sodium magnesium antimonide (NaMgSb) (P4/nmm) | rev-vdW-DF2 | net moment: 0.00 μB per atom